Fe2Ni10AsP in I4/mmm
functional: DFT (r2SCAN)
volume: 11.5 Å³ per atom